DFT results

Formula	System	Functional	Remark	Result
Cl-covered Si(001)-2×1 with rebonded SB steps	reaction SiH4(g) + Cl* → H* + SiH3Cl(g) (exchange with a surface group; the two bonds swap partners) at a surface Si atom that is rebonded to a step, slab model with a 4.73 nm² lateral cell	transition-state theory on ωB97M-V//r2SCAN+rVV10	not checked against measurements	log10 of the rate of crossing the barrier in s⁻¹ (from the gas at 1 Torr, per free site, 400 °C) -8.0; log10 of the rate of crossing the barrier in s⁻¹ (from the gas at 1 Torr, per free site, 600 °C) -5.4; log10 of the rate of crossing the barrier in s⁻¹ (from the gas at 1 Torr, per free site, 800 °C) -3.7; log10 of the rate of crossing the barrier in s⁻¹ (from the gas at 1 Torr, per free site, 1000 °C) -2.5; log10 of the rate constant of crossing the barrier in s⁻¹ (from the adsorbed state, 400 °C) -1.0; log10 of the rate constant of crossing the barrier in s⁻¹ (from the adsorbed state, 600 °C) 2.0
amorphous SiO2 with a surface OH concentration of 4.1 per nm²	reaction O-H* + Si2H6 → O-SiH3* + SiH4 (first ligand exchange), slab model with a 1.45 nm² lateral cell	transition-state theory on HSE06-D3(BJ)//r2SCAN+rVV10	r2SCAN+rVV10 missed its lab check on barriers; one patch of a glass that a learned potential made	log10 of the rate of crossing the barrier in s⁻¹ (from the gas at 1 Torr, per free site, 100 °C) -15.6; log10 of the rate of crossing the barrier in s⁻¹ (from the gas at 1 Torr, per free site, 200 °C) -12.0; log10 of the rate of crossing the barrier in s⁻¹ (from the gas at 1 Torr, per free site, 300 °C) -9.6; log10 of the rate of crossing the barrier in s⁻¹ (from the gas at 1 Torr, per free site, 400 °C) -8.0; log10 of the rate constant of crossing the barrier in s⁻¹ (from the adsorbed state, 100 °C) -13.3; log10 of the rate constant of crossing the barrier in s⁻¹ (from the adsorbed state, 200 °C) -8.1
2×1-reconstructed clean Si(001)	reaction Si2H6(g) → Si2H5* + H* (dissociative adsorption) at the two atoms of one dimer (bare Ge and bare Ge), slab model with a 2.36 nm² lateral cell	transition-state theory on HSE06-D3(BJ)//r2SCAN+rVV10	r2SCAN+rVV10 missed its lab check on barriers	log10 of the rate of crossing the barrier in s⁻¹ (from the gas at 1 Torr, per free site, 400 °C) 2.7; log10 of the rate of crossing the barrier in s⁻¹ (from the gas at 1 Torr, per free site, 600 °C) 2.5; log10 of the rate of crossing the barrier in s⁻¹ (from the gas at 1 Torr, per free site, 800 °C) 2.5; log10 of the rate of crossing the barrier in s⁻¹ (from the gas at 1 Torr, per free site, 1000 °C) 2.4; log10 of the rate constant of crossing the barrier in s⁻¹ (from the adsorbed state, 400 °C) 7.7; log10 of the rate constant of crossing the barrier in s⁻¹ (from the adsorbed state, 600 °C) 8.7